r2SCAN meta-GGA run on Y4C7 (space group P21/c) finished: hole mass 4° off the c-axis = 0.54 m0, hole mass along the b-axis = 0.79 m0, mh at 4° to the (100) plane normal = 1.1 m0